{"formula": "Si₂Ti₂Zr", "sg": "P4/mbm", "case": "uniaxially strained by -3% along [001]", "xc": "OFR2", "mean density of states in a window of roughly ±0.2 eV centred on EF [states/eV per atom]": 0.765}
{"formula": "Fe₂S₉SnSr₃", "sg": "P3̄m1", "xc": "r2SCAN meta-GGA", "total magnetic moment per atom [μ_B/atom]": 0.5}
{"formula": "Ti2W3Ni", "sg": "C2", "case": "at 6 GPa", "xc": "AM05", "mean density of states in a window of roughly ±0.2 eV centred on EF [states/eV per atom]": 0.933}
{"formula": "Co₂LiSi", "sg": "Fm3̄m", "xc": "BEEF-vdW", "mean atomic volume [Å³ per atom]": 10}